According to r²SCAN, LiBaPd2Ge2 in P-3m1 has an electron occupation of the 4p subshell per germanium atom of 3.2 and a band center ε_4p − EF of occupied Ge states of -2.69 eV.